crystal  space group  system  theory  remark  result
Li2MgSn  F-43m  -  PBEsol  -  density of states within about 0.2 eV of the Fermi level 0.082 states/eV per atom
rhombohedral Bi2RuTiO6  R-3m  P = 3 GPa  mBJ  -  computed smallest direct gap 0.344 eV
Cs2KHSe2O8  C2/m  -  HSE06  -  lattice constant a 11.13 Å; lattice constant b 6.143 Å; lattice constant c 8.757 Å; density 3.660 g/cm³; mean distance to the nearest neighbour 1.835 Å; β of the conventional cell 116.3 °
monoclinic LaYAg3Zn  Cm  +1% equibiaxial strain in (100)  PBEsol  -  volume 22 Å³/atom
orthorhombic TaV2WTe8  Imm2  lattice parameters set to TaNb2WTe8 values  PBEsol+DMFT  -  computed band gap 0.0 eV
Ni3PdPt4Pb4  I4mm  +3% biaxial strain in the (100) plane  r2SCAN  -  density of states within about 0.4 eV of the Fermi level 0.753 states/eV per atom; energy relative to the unstrained cell 6.800 meV/atom; mean in-plane stress, positive in tension 1.941 GPa
trigonal Sn6Ge5C  P3m1  -  r2SCAN  -  density of states within about 0.4 eV of the Fermi level 0.214 states/eV per atom
orthorhombic FeAlSi2  Cmcm  -  r2SCAN-L  -  density of states within about 0.2 eV of the Fermi level 0.364 states/eV per atom
rhombohedral SrNiSb2O6  R3  lattice parameters set to SrPdSb2O6 values  r2SCAN  doubtful  mean electron mass 2.83 m_e
monoclinic Sn2Pb7Si  Cm  -  N12  doubtful: it includes the strain energy of another functional's geometry  energy of formation 0.4 eV/atom
trigonal Ta2PdNi3Al2  P3m1  -  EAM (force field)  -  shear modulus (Hill average) 22.43 GPa; Young's modulus (Hill average) 63.20 GPa; elastic constant C11 129.8 GPa; elastic constant C12 106.2 GPa; elastic constant C13 90.31 GPa; elastic constant C33 227.7 GPa
tetragonal Zn5SeTe4  I-4m2  -  HSE06  -  volume 28 Å³/atom
orthorhombic Ga4Al3Sb4As3  Imm2  -  HSE12  -  computed smallest direct gap 1.409 eV
Au2AgSn  R3m  -  SevenNet-0 (machine-learned potential)  -  lowest optical phonon at the zone centre (negative if imaginary) 39.18 cm⁻¹
monoclinic AlBi3Mo4N12  C2  -  HSE06  -  density 6.896 g/cm³; mean distance to the nearest neighbour 1.902 Å; lattice constant a 10.62 Å; lattice constant b 9.585 Å; lattice constant c 5.989 Å; β of the conventional cell 107.7 °
hexagonal Ga2TeSe  P-6m2  -  r2SCAN+D3(BJ)  -  hole mass (harmonic mean over directions) 0.213 m_e